Simulation summary

When the decomposition of surface-bound SiHF3 to surface-bound SiHF2 and fluorine adatom on Ru(0001) is calculated with r2SCAN+rVV10//rev-vdW-DF2 (remark: not checked against measurements), the energy change of the surface reaction, each species adsorbed on its own is -0.91 eV.
When the reaction NH3* + Cl* → NH2* + HCl* on Mo(321) is calculated with rev-vdW-DF2 (remark: not checked against measurements), the energy change of the surface reaction, each species adsorbed on its own is 1.47 eV.